DFT results

* dhcp Sm (P63/mmc): r2SCAN meta-GGA (remark: 4f moments left out; the magnetic order is undecided) net magnetization 0.0 Bohr magnetons per atom
* spinel Ga2ZnO4 (Fd-3m): HSE06 hybrid DFT theoretical band gap Eg 4.4 eV
* Fe6Ga2N (P4/mmm): r2SCAN meta-GGA net magnetization 0.6 Bohr magnetons per atom
* Pd3Mg2Y3(130) (Cmcm): r2SCAN meta-GGA specific surface energy 1.1 J/m2
* corundum (Al2O3): HSE06 hybrid DFT net magnetization 0.0 Bohr magnetons per atom
* Pt3Y7 (P63mc), neutral vacant Pt site (VPt), Pt-rich growth conditions: r2SCAN meta-GGA formation energy 3.3 eV
* RuCo3Sc4 (P4/mmm), double counting: fixed, kelvin: 600: r2SCAN+DMFT at 600 K with a fixed double counting magnetic-ion contribution to the states at the poorer edge of the DMFT gap (0 if there is no gap or a wide band sets it) 0.00 %
* Ga11ZnHf4 (P4mm), neutral vacant Hf site (VHf): r2SCAN meta-GGA total magnetic moment difference (cell with one vacancy minus perfect cell) 0.00 μ_B
* TiMn3Ba4O12 (R-3m): r2SCAN meta-GGA net magnetization 0.0 Bohr magnetons per atom
* InMgBr3 (Pnma): HSE06 hybrid DFT theoretical smallest valence-to-conduction band separation at the same k-point 2.89 eV, theoretical SOC-corrected band gap 2.41 eV
* MgPtAl2 (Cmcm): r2SCAN meta-GGA formation enthalpy -0.8 eV/atom
* Zr2HfN4 (Cmcm): r2SCANh theoretical band gap Eg 0.8 eV
* Hf3AlN (Cmcm), (130) surface: RPBE ΔE_H (RPBE) -1.04 eV
* Ti3Ra4O10 (Fmm2): r2SCAN meta-GGA theoretical band gap Eg 3.1 eV
* InPd3C (Pm-3m): r2SCAN meta-GGA formation enthalpy 0.0 eV/atom
* Na15AgPt8H16F64 (C2): r2SCAN meta-GGA atomic volume 11 Å^3/atom
* AlTh2 (I4/mcm): r2SCAN+rVV10 net magnetization 0.0 Bohr magnetons per atom
* RuTa4(310) (I4/m): r2SCAN+rVV10 work function 4.8 eV
* Ni9ScLu2 (R3m): r2SCAN meta-GGA net magnetization 0.2 Bohr magnetons per atom
* Sc2NS (R-3m): r2SCAN meta-GGA bulk modulus B0 147 GPa
* Fe2GdSiC (Cmcm): r2SCAN meta-GGA mass per unit volume 7.45 g/cc, energy above the convex hull of competing phases -4 meV atom⁻¹, cohesive energy of the solid 5.53 eV/atom, electronic density of states at the Fermi level N(EF) 0.35 per eV per atom
* Li2TaO3 (Immm): r2SCAN meta-GGA bulk modulus B0 157 GPa
* Y2CaO4 (Fd-3m): HSE06 with spin-orbit coupling where it matters, at 300 K density of states effective mass for electrons mde with the HSE06 hybrid functional 0.52 m0
* ThIr3 (R-3m), (01-15) surface: r2SCAN meta-GGA specific surface energy 2.1 J/m2
* HgCu2SiTe2Se2 (Fmm2): the study of doping limits (r2SCAN+rVV10, against HSE06's band edges) upper limit of the Fermi level under n-type doping, measured down from the CBM 0.18 eV, lowest Fermi level attainable by p-type doping, referenced to the VBM -0.08 eV, lower of the n-type and p-type doping limits -0.08 eV
* NbW2MoB4 (Amm2): r2SCAN meta-GGA theoretical band gap Eg 0.0 eV
* V2Mn3Ga (Cmmm): r2SCAN meta-GGA atomic volume 14 Å^3/atom
* ordered Na0.75Li0.25 (Immm): r2SCAN meta-GGA shear modulus 3 GPa, Young's modulus 9 GPa
* Ti5Y3N8 (R-3m), neutral vacant N site (VN): r2SCAN meta-GGA total magnetic moment difference (cell with one vacancy minus perfect cell) 0.00 μ_B
* Zr7N8 (P-1): RPBE ΔE_H (RPBE) -0.09 eV
* CsNdO2 (P63/mmc): r2SCAN meta-GGA (remark: 4f moments left out) net magnetization 0.0 Bohr magnetons per atom
* Be2Rh7Th3 (Cmmm): r2SCAN meta-GGA formation enthalpy -0.8 eV/atom